DFT results

We ran phonons alone in r2SCAN, at 300 K on Sc₅Hf₃N₈ in #166 and found that its electron mean free path λ at room temperature (r2SCAN) is 13.0 nm.
We ran phonons alone in r2SCAN, at 300 K on Sr₂Ho₃Se₆ in #12 and found that its electron mean free path λ at room temperature (r2SCAN) is 10.3 nm.
We ran phonons alone in r2SCAN, at 300 K on ScHf₂N₃ in #12 and found that its electron mean free path λ at room temperature (r2SCAN) is 7.2 nm.
When Sc₆O₅ in #12 is calculated with phonons alone in r2SCAN, at 300 K, the electron mean free path λ at room temperature (r2SCAN) is 2.3 nm.
We ran phonons alone in r2SCAN, at 300 K on ThRu₃C in #221 and found that its electron mean free path λ at room temperature (r2SCAN) is 17.8 nm.
When Hf2NbC3 in P-3m1 is calculated with phonons alone in r2SCAN, at 300 K, the electron mean free path λ at room temperature (r2SCAN) is 5.6 nm.
We ran phonons alone in r2SCAN, at 300 K on Nd₃ZnO in #63 and found that its electron mean free path λ at room temperature (r2SCAN) is 2.6 nm.
When NiPdGe in P4/nmm is calculated with phonons alone in r2SCAN, at 300 K, the electron mean free path λ at room temperature (r2SCAN) is 25.4 nm.
When Sc5Se2 in C2/c is calculated with phonons alone in r2SCAN, at 300 K, the electron mean free path λ at room temperature (r2SCAN) is 1.3 nm.
When YAu6Si2 in P4/mmm is calculated with phonons alone in r2SCAN, at 300 K, the electron mean free path λ at room temperature (r2SCAN) is 6.2 nm.
When Ir₂ZrSi in #63 is calculated with phonons alone in r2SCAN, at 300 K, the electron mean free path λ at room temperature (r2SCAN) is 3.7 nm.
We ran phonons alone in r2SCAN, at 300 K on Nd₂NiAl₄Ge₂ in #139 and found that its electron mean free path λ at room temperature (r2SCAN) is 8.0 nm.
We ran phonons alone in r2SCAN, at 300 K on Zr₅TiN₆ in #12 and found that its electron mean free path λ at room temperature (r2SCAN) is 3.8 nm.
We ran phonons alone in r2SCAN, at 300 K on Th₅Rh₂ in #15 and found that its electron mean free path λ at room temperature (r2SCAN) is 1.6 nm.
We ran phonons alone in r2SCAN, at 300 K on Mo3B4 in Immm and found that its electron mean free path λ at room temperature (r2SCAN) is 3.8 nm.
We ran phonons alone in r2SCAN, at 300 K on Mo₄N₃ in #44 and found that its electron mean free path λ at room temperature (r2SCAN) is 2.8 nm.